{"formula": "Ca2Mn4N2AsP", "sg": "Amm2", "xc": "PBEsol", "remark": "not the ground state", "mean interatomic distance between arsenic and its 6 nearest neighbouring atoms [Å]": 2.395}
{"formula": "Nb4AsP3", "sg": "C2", "xc": "r2SCAN", "mean interatomic distance between arsenic and its 6 nearest neighbouring atoms [Å]": 2.584, "mean interatomic distance between phosphorus and its 6 nearest neighbouring atoms [Å]": 2.556}